DFT results

DFT (PBEsol) gives Ti randomly substituted for Zr in ZrN in Fm-3m (concentration 24% on the zirconium sublattice, 12.0 per 100 sites overall) a root-mean-square displacement of the atoms from their lattice sites of 0.05 Å and a largest principal strain against the perfect crystal at equal volume (in any cell, uncertain by up to 2 points) of 0.2 %.

DFT (r2SCAN) gives an O atom (bonded to 2 In and 2 Zn; 3.81 Å from the defect) at an O vacancy with one H 2.9 Å away (charge -1; as H on metal; the missing O was bonded to 1 In and 3 Zn; the metals nearest to the vacant site are Zn at 1.5 Å, Zn at 1.6 Å, Zn at 1.9 Å, In at 2.7 Å and In at 2.9 Å) in amorphous In-Zn oxide (In:Zn = 1:2) (remark: such values missed their lab check; a learned potential made the glass; metals trap two of the electrons, and in HSE06 such forms are almost never as stable as charge +1) a quadrupole coupling C_Q of ¹⁷O of -2.49 MHz and a field-gradient asymmetry η of 0.38.

RPBE predicts that diffusion of the Si vacancy along the coincidence interface of tetragonal MoSi2(110) with bcc Ta(110) (matched at 3:7 surface cells, rotated by 24.7°, Ta strained by 1.4% and -3.1%) (remark: the same calculation in r2SCAN missed its lab check; an idealized interface) has a segregation energy from the same defect in bulk MoSi2 (negative if bound) of -0.11 eV.

hybrid DFT (HSE06) gives Au on C's site in C in Fd-3m (charge 0, spin 3/2, about Td symmetry, nucleus: C with 4 C at 1.52 to 1.55 Å, 3.94 Å from the atom with the most spin, mean of 12 alike) a principal ¹³C hyperfine value (smallest in size) of 10.3 MHz, a principal ¹³C hyperfine value (middle in size) of 10.3 MHz, a principal ¹³C hyperfine value (largest in size) of 14.5 MHz and a core-polarization part of the isotropic ¹³C hyperfine coupling of -1.15 MHz.

ωB97M-V//r2SCAN+rVV10 gives the etch reaction HfF4(s) + 2 CH3CN(g) → HfF4(CH3CN)2(g) of HfF$_4$ bulk phase in C2/c (remark: only r2SCAN+rVV10 has a lab check's verdict) an overall reaction energy per atom removed of 1.41 eV.

r2SCAN ΔSCF on r2SCAN+rVV10 geometries predicts that an S atom (bonded to H and C, and to Al of the surface; accepting an H bond from O, donating an H bond to O) of intact adsorbed EtSH on hydroxylated α-Al2O3(1-102), with 4.1 terminal OH and 4.1 bridging OH per nm² (coverage 0.82 per nm²) (remark: its lab check passed, but had no case like this; at best metastable, as a reacted form is lower) has a core-level S 2p3/2 binding energy (from the vacuum level of the adsorbate-free surface, calibrated to one measured line) of 167.80 eV.

r2SCAN+rVV10 predicts that a bilayer of WSSe (S-W-Se from the bottom) on WSSe (Se-W-S from the bottom) with its upper layer shifted 1/6 of the cell's long diagonal from AbA AbA stacking (at +2% biaxial strain, sites lettered from the bottom, anions in capitals, AbA BcB is at 1/3) (remark: not checked against measurements) has an energy relative to AbA BcB stacking of 49.03 meV per unit cell, an interlayer spacing between the facing atomic planes of 3.441 Å and an electrostatic potential step (vacuum above minus below) of -11.4 mV.

DFT (PBEsol) predicts that Li/Ti co-substituted GaN in the layered hexagonal phase, kept flat, with cation-site fractions of 4.17% and 8.33%, respectively (relaxed lattice parameters and positions (zero stress), one Ga$_{42}$Ti$_4$Li$_2$N$_{48}$ SQS, no configurational averaging) (remark: not checked against measurements) has an energy relative to the wurtzite phase of 353.1 meV per formula unit.